First-principles data

When ruthenium substituting for iridium (Ru<sub>Ir</sub>) in CaIrPtSi<sub>2</sub> in Cmme (1/6 substitution) is calculated with MACE-MPA-0 (machine-learned potential), the substitutional energy is 0.45 eV.

We ran r²SCAN on antimony substituting for iron (Sb<sub>Fe</sub>) (next to 8 Fe) in Fe<sub>3</sub>Ge in Fm-3m (1/24 substitution) and found that its substitutional energy is 2.79 eV.

When germanium substituting for phosphorus (Ge<sub>P</sub>) in KPO<sub>2</sub>F<sub>2</sub> in Pnma (1/4 substitution) is calculated with PBEsol (remark: doubtful: two programs disagree under PBEsol), the substitutional energy is 4.95 eV.

We ran r²SCAN on zinc substituting for nickel (Zn<sub>Ni</sub>) in Ni<sub>3</sub>N in P6<sub>3</sub>22 (1/18 substitution) and found that its substitutional energy is 0.19 eV.

We ran r²SCAN on Be substituting for Li (site 2 of 2) in hexagonal LiO in P63/mmc (1 in 16) and found that its substitutional energy is -1.17 eV.

When europium substituting for gadolinium (Eu<sub>Gd</sub>) in zircon-type GdVO<sub>4</sub> (1/6 substitution) is calculated with BEEF-vdW (remark: doubtful: it includes the strain energy of another functional's geometry), the substitutional energy is 2.03 eV.

When Au substituting for Cu in BaCu2Al3 in Cmcm (1 in 8) is calculated with HSE06, the substitutional energy is -0.69 eV.

We ran PBEsol on phosphorus substituting for nickel (P<sub>Ni</sub>) in LaNiO<sub>3</sub> in R-3c (1/8 substitution) (remark: doubtful) and found that its substitutional energy is -3.67 eV.

When chlorine substituting for nitrogen (Cl<sub>N</sub>) (site 3 of 4) in Ta<sub>3</sub>W<sub>3</sub>C<sub>2</sub>N<sub>4</sub> in P3m1 (1/16 substitution) is calculated with r²SCAN, the substitutional energy is 6.24 eV.

We ran HSE06 on Si substituting for C (site 4 of 4) in Ta7VC8 in P-1 (1 in 16) and found that its substitutional energy is 2.55 eV.

We ran MACE-MPA-0 (machine-learned potential) on silicon substituting for bismuth (Si<sub>Bi</sub>) in ScBi<sub>2</sub>AlO<sub>6</sub> in P2<sub>1</sub>/c (1/8 substitution) and found that its substitutional energy is -2.57 eV.

When F substituting for N in Ti2AlN in P63/mmc (1 in 8) is calculated with LDA (remark: doubtful: it includes the strain energy of another functional's geometry), the substitutional energy is 1.65 eV.

When bismuth substituting for tin (Bi<sub>Sn</sub>) in ordered PbSnSe<sub>1.5</sub>Te<sub>0.5</sub> in Pmmm (1/8 substitution) is calculated with MACE-MPA-0 (machine-learned potential), the substitutional energy is 0.30 eV.

We ran PET-OMat-S (machine-learned potential) on barium substituting for calcium (Ba<sub>Ca</sub>) in CaCu<sub>3</sub>O<sub>4</sub> in Cmmm (1/4 substitution) and found that its substitutional energy is 0.75 eV.

When arsenic substituting for selenium (As<sub>Se</sub>) in ordered Mg<sub>0.75</sub>Cd<sub>0.25</sub>Se in P-43m (1/16 substitution) is calculated with MACE-MPA-0 (machine-learned potential), the substitutional energy is 1.83 eV.

We ran HSE06 on hafnium substituting for yttrium (Hf<sub>Y</sub>) in MgYRh in P31m (1/9 substitution) (remark: doubtful: it includes the strain energy of another functional's geometry) and found that its substitutional energy is 0.63 eV.